Task: estimate the GGA-PBEsol result for monoclinic CoPt3Ge2Si2 in #6.
Answer: formation energy from the elements -0.59 eV/atom

Q: What does PET-OMAD-S (machine-learned potential) give for rhombohedral ordered Hg0.8Zn0.2Se0.2Te0.8 in #160?
A: The formation energy from the elements is -0.19 eV/atom.